At the GGA-PBE level, rhombohedral tantalum carbide Ta3C2 (R3m, No. 160) (at the lattice parameters of Zr3C2) shows an electronic density of states near the Fermi level (within about 0.2 eV) of 0.504 states/eV per atom.
According to SevenNet-l3i5 (machine-learned potential), trigonal tantalum chromium ruthenium nitride TaCrRu2N4 (P3m1, No. 156) has a lowest zone-center optical phonon frequency (negative if imaginary) of -108.8 cm-1.